Computed values

According to r2SCAN, Ag2Ca2Si (No. 71) has an unscreened intraband plasma energy of 3.03 eV, a lowest of the three principal unscreened plasma energies of 2.44 eV, a lowest-energy plasmon of 11.63 eV, a plasmonic quality factor −ε1/ε2 at 633 nm of 0.29, an opaque-surface solar absorptance α_sol of 44 % and a visible light transmittance of a 10 nm film of 26 %.